Formula, Space group, System, Functional, Remark, Electron effective mass [m0], experiment
wurtzite CdS, "P6_3mc, hexagonal", applied [0001]–[1-100] shear of +4.5%, PBEsol, -, 0.12, "unstrained CdS (wurtzite, P63mc): electron mass = 0.208 m_e"
Ga3Al5As8, P3m1, +2.4% biaxial strain in the (11-20) plane, PBEsol, -, 0.06, -
ZrPbSi2O8, Pmmm, -, PBE, doubtful: the gap is so narrow that the bands may be inverted, 0.24, -
Sr2ZrSnO6, "P4/m, tetragonal", -, PBEsol, -, 0.44, -
Ga5AlP4As2, "P3m1, trigonal", -, PBEsol, -, 0.22, -
Ruddlesden-Popper Sr2TiO4, I4/mmm, +2% biaxial strain in the (110) plane, PBEsol, doubtful, 0.60, -
Ga4Al4As7Sb, "Pm, monoclinic", "uniaxial ε_[001] = -3%, ε_⊥ = 0", PBEsol, -, 0.07, -
2H-WSe2, -, -, LDA, -, 0.48, -